Simulation summary

DFT-PBE run on SrCo2Al9 (P6/mmm) finished: atomic volume = 18 Å³/atom
SevenNet-l3i5 (machine-learned potential) run on BaPbSn2O6 (P4/mmm) finished: K0 = 140 GPa